We ran r2SCAN-D4//ωB97X-D3(BJ) on gaseous HNSi (name: iminosilylene) (remark: this method's mean absolute error is over its lab check's limit) and found that its vertical ionization energy is 10.48 eV.
When gaseous Ta(NtBu)(OH) (name: (tert-butylimido)(hydroxo)tantalum) is calculated with B2GP-PLYP-D3(BJ)//ωB97X-D3(BJ) (remark: not checked against measurements), the vertical ionization energy is 6.55 eV, the adiabatic ionization energy is 6.44 eV, the adiabatic electron affinity is 0.92 eV and the anion vertical detachment energy is 1.37 eV.
We ran PBE0-D3(BJ)//ωB97X-D3(BJ) on gaseous TeCl(SMe) (name: chloro(methanethiolato)tellurium) (remark: not checked against measurements) and found that its vertical ionization energy is 8.46 eV, its adiabatic ionization energy is 8.21 eV, its vertical electron affinity is 0.60 eV, its adiabatic electron affinity is 1.85 eV and its anion vertical detachment energy is 3.14 eV.
We ran r2SCAN-D4//ωB97X-D3(BJ) on gaseous SiHBr3 (name: tribromosilane) (remark: this method's mean absolute error is over its lab check's limit) and found that its vertical ionization energy is 10.18 eV.
When gaseous TiH2Cl2 (name: dichlorodihydridotitanium) is calculated with CCSD(T)//ωB97X-D3(BJ) (remark: not checked against measurements), the vertical ionization energy is 11.53 eV, the adiabatic ionization energy (the cation is rearranged) is 7.99 eV, the vertical electron affinity is 1.84 eV, the adiabatic electron affinity is 2.22 eV and the anion vertical detachment energy is 2.53 eV.
When gaseous GaCl3(OH2) (name: aquatrichlorogallium) is calculated with r2SCAN-D4//ωB97X-D3(BJ) (remark: not checked against measurements), the vertical ionization energy is 10.54 eV, the adiabatic ionization energy is 10.22 eV, the vertical electron affinity is 0.32 eV, the adiabatic electron affinity (the anion is in loosely held pieces) is 1.60 eV and the anion vertical detachment energy (the anion is in loosely held pieces) is 3.67 eV.
We ran PBE0-D3(BJ)//ωB97X-D3(BJ) on gaseous HfF(OH)2 (name: fluorodihydroxohafnium) (remark: not checked against measurements) and found that its vertical ionization energy is 7.24 eV, its adiabatic ionization energy is 6.91 eV, its vertical electron affinity is 0.50 eV, its adiabatic electron affinity is 0.63 eV and its anion vertical detachment energy is 1.11 eV.
When gaseous PdS (name: palladium monosulfide) is calculated with CCSD(T)//ωB97X-D3(BJ) (remark: not checked against measurements), the vertical ionization energy is 8.59 eV, the adiabatic ionization energy is 8.59 eV, the vertical electron affinity is 1.94 eV, the adiabatic electron affinity is 1.95 eV and the anion vertical detachment energy is 1.97 eV.
We ran r2SCAN-D4//ωB97X-D3(BJ) on gaseous GaH2I (name: dihydridoiodogallium) (remark: this method's mean absolute error is over its lab check's limit) and found that its vertical ionization energy is 9.45 eV.
We ran B2GP-PLYP-D3(BJ)//ωB97X-D3(BJ) on gaseous Al(OH) (name: hydroxoaluminium) (remark: not checked against measurements) and found that its vertical ionization energy is 8.96 eV and its adiabatic ionization energy is 8.86 eV.
We ran B2GP-PLYP-D3(BJ)//ωB97X-D3(BJ) on gaseous W(SiMe3)F5 (name: pentafluoro(trimethylsilyl)tungsten) (remark: not checked against measurements) and found that its vertical ionization energy is 9.72 eV, its adiabatic ionization energy (the cation is rearranged) is 6.84 eV, its vertical electron affinity is 1.93 eV, its adiabatic electron affinity is 2.61 eV and its anion vertical detachment energy is 3.30 eV.
When gaseous GeMe3(OAc) (name: (acetato)trimethylgermane) is calculated with ωB97M-V//ωB97X-D3(BJ) (remark: not checked against measurements), the vertical ionization energy is 9.86 eV and the adiabatic ionization energy is 8.80 eV.
When gaseous TaO2 (name: tantalum dioxide) is calculated with PBE0-D3(BJ)//ωB97X-D3(BJ) (remark: not checked against measurements), the vertical ionization energy is 8.81 eV, the adiabatic ionization energy is 8.72 eV, the vertical electron affinity is 2.06 eV, the adiabatic electron affinity is 2.06 eV and the anion vertical detachment energy is 2.15 eV.
We ran PBE0-D3(BJ)//ωB97X-D3(BJ) on gaseous Y(SH) (name: (sulfanyl)yttrium) (remark: not checked against measurements) and found that its vertical ionization energy is 6.18 eV, its adiabatic ionization energy is 6.16 eV, its vertical electron affinity is 0.67 eV, its adiabatic electron affinity is 0.74 eV and its anion vertical detachment energy is 0.78 eV.
We ran ωB97M-V//ωB97X-D3(BJ) on gaseous IrOBr4 (name: tetrabromooxoiridium) (remark: not checked against measurements; spin-contaminated; lacks the spin-orbit correction) and found that its vertical ionization energy is 9.94 eV.
When gaseous MeNHNH2 (name: methylhydrazine) is calculated with ωB97M-V//ωB97X-D3(BJ), the vertical ionization energy is 9.38 eV and the adiabatic ionization energy is 7.48 eV.
When gaseous Sb(vinyl)Cl2 (name: dichloro(vinyl)antimony) is calculated with r2SCAN-D4//ωB97X-D3(BJ) (remark: not checked against measurements), the vertical ionization energy is 9.41 eV, the adiabatic ionization energy is 9.08 eV, the vertical electron affinity is 0.34 eV, the adiabatic electron affinity is 1.84 eV and the anion vertical detachment energy is 3.21 eV.
We ran PBE0-D3(BJ)//ωB97X-D3(BJ) on gaseous RuMe (name: methylruthenium) (remark: not checked against measurements) and found that its vertical ionization energy is 7.50 eV, its vertical electron affinity is 0.63 eV, its adiabatic electron affinity is 0.64 eV and its anion vertical detachment energy is 0.63 eV.
When gaseous LaCp2 (name: bis(cyclopentadienyl)lanthanum) is calculated with B2GP-PLYP-D3(BJ)//ωB97X-D3(BJ) (remark: not checked against measurements), the vertical ionization energy is 4.56 eV, the adiabatic ionization energy is 4.60 eV and the vertical electron affinity is 0.33 eV.
We ran PBE0-D3(BJ)//ωB97X-D3(BJ) on gaseous SiCl(NH2)2 (name: diamidochlorosilicon) (remark: not checked against measurements) and found that its vertical ionization energy is 7.84 eV, its adiabatic ionization energy is 6.26 eV, its vertical electron affinity is 0.56 eV, its adiabatic electron affinity is 1.42 eV and its anion vertical detachment energy is 2.64 eV.
When gaseous Ti(OMe)4(OH2) (name: aquatetramethoxotitanium) is calculated with B2GP-PLYP-D3(BJ)//ωB97X-D3(BJ) (remark: not checked against measurements), the vertical ionization energy is 9.44 eV, the adiabatic ionization energy is 8.36 eV, the adiabatic electron affinity (the anion is in loosely held pieces) is 0.37 eV and the anion vertical detachment energy (the anion is in loosely held pieces) is 1.38 eV.
When gaseous TiCl3(OH) (name: trichloro(hydroxo)titanium) is calculated with B2GP-PLYP-D3(BJ)//ωB97X-D3(BJ) (remark: not checked against measurements), the vertical ionization energy is 11.43 eV, the adiabatic ionization energy is 10.92 eV, the vertical electron affinity is 1.55 eV, the adiabatic electron affinity is 2.20 eV and the anion vertical detachment energy is 2.72 eV.
We ran B2GP-PLYP-D3(BJ)//ωB97X-D3(BJ) on gaseous CrO(OH) (name: hydroxooxochromium) (remark: not checked against measurements; the double hybrid and the other functionals disagree) and found that its vertical ionization energy is 9.70 eV.
We ran PBE0-D3(BJ)//ωB97X-D3(BJ) on gaseous HfS (name: hafnium monosulfide) (remark: not checked against measurements) and found that its vertical ionization energy is 7.48 eV and its adiabatic ionization energy is 7.45 eV.